PBE0-D3(BJ) gives the gas-phase reaction B(iBu)3 → BH(iBu)2 + Me2C=CH2 (remark: not checked against measurements) a ΔH_298K for the reaction of 123.0 kJ/mol and a ΔS(298 K, 1 bar) for the reaction of 194 J/(mol K).

ωB97M(2)//PBE0-D3(BJ) predicts that the gas-phase reaction GeH3(NEtMe) → GeH4 + MeN=CHMe (remark: not checked against measurements) has a ΔH_298K for the reaction of 68.6 kJ/mol.

PBE0-D3(BJ)//ωB97X-D3(BJ) gives the gas-phase protolysis CuCl + HN(CH3)2 → Cu(N(CH3)2) + HCl (remark: the same calculation in ωB97M-V missed its lab check on transition metals' reaction enthalpies) a 298 K reaction enthalpy of 146.1 kJ/mol.

PBE0-D3(BJ) gives the gas-phase reaction RuCl3 + NH3 → RuCl2(NH2) + HCl (remark: not checked against measurements; a ground state's spin is unsure) a ΔH_298K for the reaction of 35.9 kJ/mol and a ΔS(298 K, 1 bar) for the reaction of -18 J/(mol K).

PBE0-D3(BJ) gives the gas-phase reaction BBr3 + H2S → BBr2(SH) + HBr (remark: not checked against measurements) a ΔH_298K for the reaction of -8.8 kJ/mol and a ΔS(298 K, 1 bar) for the reaction of 2 J/(mol K).

CCSD(T)//PBE0-D3(BJ) predicts that the gas-phase reaction ZnCl(NEtMe) → ZnCl(NHMe) + C2H4 (remark: not checked against measurements) has a ΔH_298K for the reaction of 84.5 kJ/mol.

ωB97M(2)//PBE0-D3(BJ) predicts that the gas-phase reaction P(iBu)3 → PH(iBu)2 + Me2C=CH2 (remark: not checked against measurements) has a ΔH_298K for the reaction of 99.0 kJ/mol.

ωB97M-V//PBE0-D3(BJ) predicts that the gas-phase reaction Zn(nPr)2 → ZnH(nPr) + propene (remark: not checked against measurements) has a ΔH_298K for the reaction of 92.2 kJ/mol, a Gibbs free energy of reaction at 298 K and 1 bar of 40 kJ/mol, a Gibbs free energy of reaction at 500 K and 1 bar of 2 kJ/mol and a Gibbs free energy of reaction at 700 K and 1 bar of -36 kJ/mol.

r2SCAN-D4//PBE0-D3(BJ) predicts that the gas-phase reaction Al(CH3CH(CH2)CH3)3 → Al(CH3CH(CH2)CH3)2(CH3) + CH3CHCH2 (remark: not checked against measurements) has a ΔH_298K of reaction of 80.3 kJ/mol.

CCSD(T)//ωB97X-D3(BJ) predicts that the gas-phase reaction WCl5 + Si(OCH3)(OSiH3)3 → W(CH3O)Cl4 + SiCl(OSiH3)3 (second reactant: a molecular model of a methoxy group; surface modeled: silica) (remark: not checked against measurements; strong spin-orbit coupling is left out) has a 298 K reaction enthalpy of -28.4 kJ/mol.

ωB97M-V//ωB97X-D3(BJ) predicts that the gas-phase reaction Mo(cyclo[CH2CHCHCHCHCHCH])(CO)2 + SiH3NHSiH3 → MoH(cyclo[CH2CHCHCHCHCHCH])(N(SiH3)2)(CO)2 (second reactant: a molecular model of an imide bridge; surface modeled: silicon nitride) (remark: not checked against measurements) has a 298 K reaction enthalpy of -58.1 kJ/mol, a reaction free energy ΔG at 100 °C and 1 bar of 17.4 kJ/mol, a reaction free energy ΔG at 200 °C and 1 bar of 37.3 kJ/mol, a reaction free energy ΔG at 300 °C and 1 bar of 56.9 kJ/mol and a reaction free energy ΔG at 400 °C and 1 bar of 76.3 kJ/mol.

r2SCAN-D4//ωB97X-D3(BJ) gives NbF5 + Si2H6 → Nb(SiH3)F4 + SiH3F (silylation, gas phase) (remark: not checked against measurements) a 298 K reaction enthalpy of 45.8 kJ/mol.

ωB97M(2)//PBE0-D3(BJ) gives the gas-phase reaction Sb(NMe2)3 + NH3 → Sb(NH2)(NMe2)2 + HNMe2 (remark: not checked against measurements) a ΔH_298K for the reaction of 7.7 kJ/mol.

rev-vdW-DF2//PBE0-D3(BJ) gives the gas-phase reaction Al(CH3CH(CH2)CH3)2I → Al(CH3CH(CH2)CH3)I + CH3CH(CH2)CH3 (remark: not checked against measurements) a ΔH_298K of reaction of 300.0 kJ/mol.

r2SCAN-D4//ωB97X-D3(BJ) gives the exchange reaction GaF3(g) + AlH(CH3)2(g) → GaHF2(g) + Al(CH3)2F(g) (remark: not checked against measurements) a 298 K reaction enthalpy of -144.4 kJ/mol.

CCSD(T)//ωB97X-D3(BJ) gives the gas-phase ligand exchange IrF6 + TiCl4 → IrClF5 + TiCl3F (remark: not checked against measurements; strong spin-orbit coupling is left out) a 298 K reaction enthalpy of -55.7 kJ/mol.

r2SCAN-D4//ωB97X-D3(BJ) gives the gas-phase protolysis Rh(C2H4)2Cp + N2H4 → Rh(NH2NH)(C2H4)2 + CpH (remark: the same calculation in ωB97M-V missed its lab check on transition metals' reaction enthalpies) a 298 K reaction enthalpy of 110.4 kJ/mol.

CCSD(T)//ωB97X-D3(BJ) gives the gas-phase reaction Al(CH3)3 + HOSiH2OSiH2OH → Al(OSiH2OSiH2OH)(CH3)2 + CH4 (second reactant: a molecular model of a pair of neighbouring silanols; surface modeled: silica) (remark: not checked against measurements; the new group bends back onto the metal, which a surface may not allow) a 298 K reaction enthalpy of -232.6 kJ/mol.

CCSD(T)//PBE0-D3(BJ) predicts that the gas-phase reaction BiH2(vinyl) → BiH3 + C2H2 (remark: not checked against measurements) has a ΔH_298K for the reaction of 140.6 kJ/mol.

ωB97M-V//ωB97X-D3(BJ) predicts that the gas-phase oxidative-addition pathway from Pt(CH3)2(CO) + Si2H6 to Pt(SiH3)2(CH3)2(CO) (remark: this method missed its lab check on transition metals' reaction enthalpies; a species has a lower, rearranged form; the bond is only partly broken in the product) has a 298 K reaction enthalpy of -116.1 kJ/mol, a reaction free energy ΔG at 100 °C and 1 bar of -50.9 kJ/mol, a reaction free energy ΔG at 200 °C and 1 bar of -33.5 kJ/mol, a reaction free energy ΔG at 300 °C and 1 bar of -16.2 kJ/mol and a reaction free energy ΔG at 400 °C and 1 bar of 0.9 kJ/mol.

PBE0-D3(BJ)//ωB97X-D3(BJ) predicts that the gas-phase reaction SiCl(CH3)3 + Si(OH)(OSiH3)3 → Si(OH)(CH3)3 + SiCl(OSiH3)3 (second reactant: a molecular model of a lone silanol; surface modeled: silica) (remark: not checked against measurements) has a 298 K reaction enthalpy of 24.0 kJ/mol.

PBE0-D3(BJ) predicts that the gas-phase reaction cyclo[C(CH3)(SiH3)CHCHCHCH] → cyclo[CH(CH3)CHCHCHCH] + SiH2 (remark: not checked against measurements) has a ΔH_298K of reaction of 256.6 kJ/mol and a reaction entropy change, ΔS_r, at 298 K and 1 bar of 161 J/(mol K).

CCSD(T)//ωB97X-D3(BJ) gives the gas-phase proton-transfer reaction Ir(CH2CHCH2)(CO)3 + HCOOH → Ir(HCOO)(CO)3 + CH3CHCH2 (remark: the same calculation in ωB97M-V missed its lab check on transition metals' reaction enthalpies) a 298 K reaction enthalpy of -7.8 kJ/mol.

rev-vdW-DF2//PBE0-D3(BJ) predicts that the gas-phase reaction ZnF2 → ZnF + F has a ΔH_298K of reaction of 510.1 kJ/mol.

CCSD(T)//ωB97X-D3(BJ) gives the exchange reaction TaBr5(g) + Zn(C2H5)2(g) → Ta(C2H5)Br4(g) + Zn(C2H5)Br(g) (remark: not checked against measurements) a 298 K reaction enthalpy of -56.5 kJ/mol.

ωB97M-V//ωB97X-D3(BJ) predicts that the formation of MoOI4 and N2 from MoI4 and N2O by gas-phase O-atom transfer (remark: this method missed its lab check on transition metals' reaction enthalpies) has a 298 K reaction enthalpy of -234.8 kJ/mol, a reaction free energy ΔG at 100 °C and 1 bar of -235.2 kJ/mol, a reaction free energy ΔG at 200 °C and 1 bar of -235.8 kJ/mol, a reaction free energy ΔG at 300 °C and 1 bar of -236.5 kJ/mol and a reaction free energy ΔG at 400 °C and 1 bar of -237.3 kJ/mol.

ωB97M-V//PBE0-D3(BJ) gives the gas-phase reaction Zn(NEt2)2 + HF → ZnF(NEt2) + HNEt2 (remark: not checked against measurements) a ΔH_298K for the reaction of -51.2 kJ/mol, a Gibbs free energy of reaction at 298 K and 1 bar of -65 kJ/mol, a Gibbs free energy of reaction at 500 K and 1 bar of -75 kJ/mol and a Gibbs free energy of reaction at 700 K and 1 bar of -86 kJ/mol.

optB88-vdW//PBE0-D3(BJ) gives the gas-phase reaction SiCl3OC(CH3)(CHC(CH3)(O)) → CH3CCC(CH3)O + SiCl3OH (remark: not checked against measurements) a ΔH_298K of reaction of 148.1 kJ/mol.

r2SCAN-D4//PBE0-D3(BJ) gives the gas-phase reaction Hhfac → hfac + H (Hhfac: hexafluoroacetylacetone (enol), hfac: hexafluoroacetylacetonate) (remark: not checked against measurements) a ΔH_298K of reaction of 408.4 kJ/mol.

PBE0-D3(BJ)//ωB97X-D3(BJ) gives the gas-phase proton-transfer reaction AlH(CH3)2 + HI → AlH(CH3)I + CH4 a 298 K reaction enthalpy of -159.1 kJ/mol.

PBE0-D3(BJ) predicts that the gas-phase reaction Te(NHtBu)2 → Te(NH2)(NHtBu) + Me2C=CH2 (remark: not checked against measurements) has a ΔH_298K for the reaction of 76.5 kJ/mol and a ΔS(298 K, 1 bar) for the reaction of 196 J/(mol K).

rev-vdW-DF2//PBE0-D3(BJ) predicts that the gas-phase reaction CH3CH2CH2N(CH3)CH3 → CH3CH2CH2 + N(CH3)2 (remark: not checked against measurements) has a ΔH_298K of reaction of 316.4 kJ/mol.